Simulation summary

TiAl3 (I4/mmm), Cr on Al's site, the lowest of the inequivalent sites by PBEsol on r2SCAN geometries -> magnetic moment of Cr 2.22 μB
NbC (Fm-3m), Cr migration by the vacancy mechanism, on Nb's site, paired with a vacancy of Nb by RPBE on r2SCAN geometries -> magnetic moment of Cr (at the transition state) 1.00 μB
HfB2 (P6/mmm, #191), one excess Cr atom, kick-out configuration on an B site by optB86b-vdW on r2SCAN geometries -> magnetic moment of Cr 1.03 μB